DFT results

compound  space group  system  theory  density of electronic states g(E) within roughly 0.2 eV on either side of the Fermi level [states/eV per atom]
Mo1 Nb2 Ta1 W2(0 1 0) surface  Amm2  film 6.8 angstroms in thickness  DFT-r2SCAN  0.948
Ir3 Pt1(1 0 0) surface  I4/mmm  film 7.7 angstroms in thickness  DFT-r2SCAN  1.365